DFT results

TiNiCuGa in F-43m, cubic
functional: DFT-r2SCAN
absorption of a small sphere in water (400 to 700 nm): 11 μm²/μm³
absorption of a small sphere in water (700 to 1350 nm): 5.7 μm²/μm³

Ti$_{6}$RhAs$_{2}$ in P-62m, hexagonal
functional: DFT-r2SCAN
absorption of a small sphere in water (400 to 700 nm): 14 μm²/μm³
absorption of a small sphere in water (700 to 1350 nm): 3.9 μm²/μm³